DFT results

Q: What does transition-state theory on rev-vdW-DF2//r2SCAN+rVV10 give for the reaction Ru(tmm)(CO)3 → Ru(tmm)(CO)2* + CO* (Ru(tmm)(CO)3 = tricarbonyl(trimethylenemethane)ruthenium) at a full inhibitor layer of butylsilane (bound by SiH3(nBu) → SiC4H11* + ½ H2; 5.6 per nm²) on TiN(100) (clean surface) (in-plane cell area 1.78 nm², pressure of the gas 10 Pa) (remark: not checked against measurements; from a constrained structure, not a true saddle; with estimated vibrations)?
A: The decadic logarithm of the reaction probability per incident molecule at 250 °C is -60.5.